DFT results

Task: estimate the DD-PBE0 on HSE06 geometries result for a beryllium–indium defect pair (Be_Ga–In_Ga) in GaN (gallium(III) nitride) (charge 0, spin 1/2, about C1 symmetry, nucleus: Ga with 4 N at 1.93 to 1.95 Å, 1.94 Å from the atom with the most spin) (remark: the isotropic part lacks core polarization).
Answer: ⁶⁹Ga isotropic hyperfine coupling -92.4 MHz and Ga-69 dipolar hyperfine constant A_dip (A∥ = A_iso + 2A_dip) -0.82 MHz